When the Ta_{Hf}-Ca_{Hf} associate in monoclinic HfO2 (charge -2, spin 1/2, about C1 symmetry, nucleus: Ca with 7 O at 2.21 to 2.42 Å, part of the defect, 3.28 Å from the atom with the most spin) is calculated with PBEsol on HSE06 geometries (remark: the isotropic part lacks core polarization), the A_iso(⁴³Ca) is -0.08 MHz and the anisotropic ⁴³Ca hyperfine constant b (A∥ = a + 2b) is -0.12 MHz.